Simulation summary

Crystal, Space group, experimental value, Functional, E_form [eV atom⁻¹]
Cs2CuO2, "Immm, #71", -, r²SCAN+rVV10, -1.03
Sc2TaReC4, "Immm, #71", -, PBE, -0.30
KTlAg2Se2, P21/m, -, r²SCAN+rVV10, -0.55
Tl2HgO2, "C2/m, #12", -, r²SCAN+rVV10, -0.60
Ba2Fe5O8(BO3), "P3, #143", -, HSE06, -2.17
Hg3Al2Cl8, "P-1, #2", -, r²SCAN+D4, -1.37
Er3Au, "Pnma, #62", -, r²SCAN, -0.53
Nb3B3C, "Cmcm, #63", -, r²SCAN, -0.78
CuNb3Se6, "P-62m, #189", -, r²SCAN+rVV10, -0.84
NaNO2, Imm2, "formation enthalpy -359 kJ/mol (rhombic, 298 K)", r²SCAN, -0.93
BaLaH5, "I41md, #109", -, r²SCAN, -0.65
Hf2TeO6, "P21, #4", -, r²SCAN, -2.83
CaBe2Ge2-type CeNi2As2, -, -, r²SCAN, -0.90
Zr2FeSb2, "Pmn21, #31", -, r²SCAN, -0.61
CoPS (cobalt phosphosulfide), "P213, #198", -, PBE, -0.58
Sc3Ti2GeSi4, "Cmcm, #63", -, PBE, -0.78
KAgTiF7, P21, -, r²SCAN+U, -2.88
Sr2MnTcO6, "I4/m, #87", -, r²SCAN, -2.51
YMnAl, "R-3m, #166", -, r²SCAN, -0.34
Ba6PbGe2, "P-62m, #189", -, r²SCAN+rVV10, -0.64
YIr2Ga3, "Cmmm, #65", -, r²SCAN, -0.65
BaEu2SiO5, "I4/mcm, #140", -, PBE, -2.89
NaCrF3, P-1, -, PBE, -2.43
SrPt2, "P6/mmm, #191", -, PBE, -0.76
alpha-Rb2Te, Pnma, -, r²SCAN+rVV10, -1.20
Ni2CuZn, I4/mmm, -, r²SCAN+rVV10, -0.10
Li3LaBi2, "P-3m1, #164", -, r²SCAN, -0.89
K2NiF4-type rubidium tetrafluorozincate, "I4/mmm, #139", -, PBE, -2.58
Co3SbN, "Fd-3m, #227", -, PBEsol, -0.18
RbMn2Te2, "Fmmm, #69", -, r²SCAN, -0.72
Li7AsTe2, "Cmcm, #63", -, r²SCAN+rVV10, -1.00
ordered CoBr1.5Cl0.5, "P3m1, #156", -, r²SCAN+rVV10, -0.62